First-principles data

NaUO(PO₄) (C2/c) / DFT-HSE06 / calculated least direct gap: 3.54 eV
Ba₂BiAlO₆ (R-3m) / DFT-HSE06 / calculated least direct gap: 2.35 eV / calculated band gap with spin-orbit coupling: 2.39 eV / calculated least direct gap with spin-orbit coupling: 2.39 eV
HgRh₂S₄ (Fd-3m) / DFT-HSE06 / calculated least direct gap: 1.82 eV / calculated band gap with spin-orbit coupling: 1.70 eV / calculated least direct gap with spin-orbit coupling: 1.77 eV
K2SrCeO4 (P2/m) / DFT-HSE06 / calculated least direct gap: 4.18 eV / calculated band gap with spin-orbit coupling: 4.06 eV
Tl₂Ra₂Cu₂HgO₈ (I4mm) / DFT-HSE06 / calculated least direct gap: 1.74 eV
Na₄BeF₆ (Cc) / DFT-r2SCAN / calculated least direct gap: 6.72 eV
Ca₃P₂S₈ (P-3m1) / DFT-HSE06 / calculated least direct gap: 2.41 eV / calculated band gap with spin-orbit coupling: 2.39 eV
C₆H₆O₂S (P2₁/c) / DFT-HSE06 / calculated least direct gap: 3.10 eV / calculated band gap with spin-orbit coupling: 3.06 eV
Na2MnCr2O6 (C2/m) / DFT-HSE06 / calculated least direct gap: 3.43 eV
Ca3Mo2Si4O14 (C2/c) / r²SCAN+U / calculated least direct gap: 3.12 eV
MgTiF6 (R-3) / DFT-HSE06 / calculated least direct gap: 7.04 eV / calculated band gap with spin-orbit coupling: 7.02 eV
Rb₇Au₃O₂ (I4/mmm) / DFT-r2SCAN / calculated least direct gap: 0.53 eV / calculated band gap with spin-orbit coupling: 0.40 eV
Li5PS4F2 (Amm2) / DFT-HSE06 / calculated least direct gap: 3.55 eV / calculated band gap with spin-orbit coupling: 3.32 eV
HeAs₂O₃ (Fd-3m) / r²SCAN+rVV10 / calculated least direct gap: 4.56 eV
Ca₁₁GaP₉ (Iba2) / DFT-HSE06 / calculated least direct gap: 2.33 eV / calculated band gap with spin-orbit coupling: 2.16 eV
rubidium dichromate (Rb₂Cr₂O₇) (C2/c) / DFT-HSE06 / calculated least direct gap: 4.32 eV / calculated band gap with spin-orbit coupling: 4.31 eV
αII-vanadyl phosphate / DFT-HSE06 / calculated least direct gap: 3.38 eV / calculated band gap with spin-orbit coupling: 3.10 eV
CsK2IrH6 (Fm-3m) / DFT-HSE06 / calculated least direct gap: 4.72 eV / calculated band gap with spin-orbit coupling: 4.32 eV / calculated least direct gap with spin-orbit coupling: 4.33 eV
C12H8Br2O4S2 (C2/c) / DFT-HSE06 / calculated least direct gap: 3.12 eV / calculated band gap with spin-orbit coupling: 2.74 eV
Tl₂TiBrCl₅ (I4mm) / DFT-HSE06 / calculated least direct gap: 3.01 eV / calculated band gap with spin-orbit coupling: 2.69 eV / calculated least direct gap with spin-orbit coupling: 2.92 eV
K₂CaCu₂Cl₆ (C2/m) / DFT-HSE06 / calculated least direct gap: 4.23 eV / calculated band gap with spin-orbit coupling: 4.14 eV
Cs2TlInCl6 (Fm-3m) / DFT-HSE06 / calculated least direct gap: 3.96 eV / calculated band gap with spin-orbit coupling: 3.15 eV / calculated least direct gap with spin-orbit coupling: 3.88 eV
Ca₂PbCdCl₈ (P2/m) / DFT-HSE06 / calculated least direct gap: 5.20 eV / calculated band gap with spin-orbit coupling: 4.34 eV / calculated least direct gap with spin-orbit coupling: 4.54 eV
NaPbVF₆ (P-31c) / DFT-HSE06 / calculated least direct gap: 3.58 eV / calculated band gap with spin-orbit coupling: 3.52 eV
Na2Ca3CeSe6 (C2/m) / r²SCAN+rVV10 / calculated least direct gap: 1.05 eV
Hg₂PdF₈ (C2/m) / DFT-HSE06 / calculated least direct gap: 3.32 eV / calculated band gap with spin-orbit coupling: 3.16 eV / calculated least direct gap with spin-orbit coupling: 3.23 eV
Sr₂MgPaS₅ (Cmc2₁) / DFT-HSE06 / calculated least direct gap: 1.81 eV
C6H10Cl2N2 (P-1) / DFT-HSE06 / calculated least direct gap: 4.13 eV / calculated band gap with spin-orbit coupling: 4.08 eV
YAgSnTe3 (Cmcm) / r²SCAN+rVV10 / calculated least direct gap: 1.12 eV / calculated band gap with spin-orbit coupling: 0.31 eV
Ca3GeCl8 (R-3m) / DFT-HSE06 / calculated least direct gap: 4.92 eV / calculated band gap with spin-orbit coupling: 4.64 eV
Tl₂Ca₃F₈ (C2/m) / DFT-HSE06 / calculated least direct gap: 5.98 eV / calculated band gap with spin-orbit coupling: 5.64 eV / calculated least direct gap with spin-orbit coupling: 5.77 eV
K₅Ti₂F₁₂ (P1) / DFT-HSE06 / calculated least direct gap: 1.27 eV